formula; space group; system; theory; remark; result
Au2Ag2SnBi (100); I4mm; 4.1 Å film; DFT (r2SCAN); doubtful; density of states N(E) averaged over approximately EF ± 0.2 eV 0.389 states/eV per atom
PbGaF5; C2/c; -; hybrid DFT (HSE06); doubtful: it includes the strain energy of another functional's geometry; enthalpy of formation -2.63 eV per atom
pyrite-type rhodium(IV) oxide (110); -; 6.8 Å film; mBEEF; doubtful: it includes the strain energy of another functional's geometry; specific surface energy 1.58 J/m²
Hf3Ti2C2N3; R-3m; neutral C-site vacancy, 40-atom cell; GAM; -; density of states N(E) averaged over approximately EF ± 0.4 eV 0.327 states/eV per atom
ordered Ga0.25Al0.75N; P-4m2; neutral N-site vacancy (next to 2 Al and 2 Ga), 32-atom cell; hybrid DFT (HSE06); doubtful; "net spin magnetisation per cell 0.250 μB; highest spin magnetic moment among all atomic sites 0.048 μB"
K2CdSbH (010); P21/m; 7.2 Å film; HSEsol; -; CBM depth below vacuum 1.85 eV
ZrP2O6F2; P-3m1; ultrathin sheet, 1 layer; rVV10; -; calculated electronic band gap 4.19 eV
Ag2HgSiS3Te (010); Cm; 11.9 Å film; hybrid DFT (HSE06); -; calculated electronic band gap 1.91 eV